Calculated properties

When TaW2N5 in Pca21 is calculated with r²SCAN, the formation energy is -0.7 eV per atom.

When LaMnGe in P4/nmm is calculated with r²SCAN, the formation energy is -0.7 eV per atom.

When Ti2RuSi in R-3m is calculated with r²SCAN, the formation energy is -0.6 eV per atom.

When La5Th8PuAm in P3m1 is calculated with r²SCAN, the formation energy is 0.0 eV per atom.

We ran PBEsol on BaTi2Bi2 in I4/mmm and found that its formation energy is -0.4 eV per atom.

We ran r²SCAN on Li6Ni2CuN3 in C2/m and found that its formation energy is -0.4 eV per atom.

We ran r²SCAN+U on SrCoO2F in P-1 (non-spin-polarized) and found that its formation energy is -2.5 eV per atom.

We ran r²SCAN+rVV10 on RuRhInSb4 in Pm and found that its formation energy is -0.3 eV per atom.

We ran r²SCAN on Mg5(BO3)3F in Pnma and found that its formation energy is -3.0 eV per atom.

When CsBI4 in Pnma is calculated with r²SCAN, the formation energy is -0.7 eV per atom.

When CoThCl6 in C2/c is calculated with HSE06+D3, the formation energy is -2.0 eV per atom.

When Li2FeP4O12 in Pc is calculated with HSE06, the formation energy is -2.3 eV per atom.

When Lu2Zn2O5 in C2/c is calculated with r²SCAN, the formation energy is -2.8 eV per atom.

When Ba2PdMoTe4 in P-1 is calculated with r²SCAN, the formation energy is -1.1 eV per atom.

We ran r²SCAN+rVV10 on TaVSbTe6 in P1 and found that its formation energy is -0.3 eV per atom.

We ran r²SCAN on MgNiAl5 in Cmc21 and found that its formation energy is -0.1 eV per atom.

We ran r²SCAN on Sr2ZnGeS5 in Cmce and found that its formation energy is -1.4 eV per atom.

We ran r²SCAN+rVV10 on Mn2InTiTe5 in P3m1 and found that its formation energy is -0.5 eV per atom.

We ran r²SCAN+rVV10 on NiHfSe4 in P2 and found that its formation energy is -0.9 eV per atom.

When ScVN2 in Fd-3m is calculated with r²SCAN, the formation energy is -1.7 eV per atom.

We ran r²SCAN on KYGe2 in Cmcm (non-spin-polarized) and found that its formation energy is -0.5 eV per atom.

When TlBiO4 in P21/c is calculated with r²SCAN, the formation energy is -0.8 eV per atom.

We ran r²SCAN+rVV10 on LaTeSO6 in C2/m and found that its formation energy is -2.1 eV per atom.

We ran r²SCAN on Mg3Zn2O5 in Cmcm and found that its formation energy is -2.4 eV per atom.